With DFT-r2SCAN, we obtain for Sm3Sb5O12 (space group I-43m) a Sm-projected mean phonon frequency of 138 cm-1, a Sb-projected mean phonon frequency of 166 cm-1 and an O-projected mean phonon frequency of 401 cm-1.
Calculations on Ba3Sc2O5Se (space group P4/mmm) with DFT-r2SCAN yield a Ba-projected mean phonon frequency of 100 cm-1, a Sc-projected mean phonon frequency of 297 cm-1, an O-projected mean phonon frequency of 353 cm-1 and a Se-projected mean phonon frequency of 104 cm-1.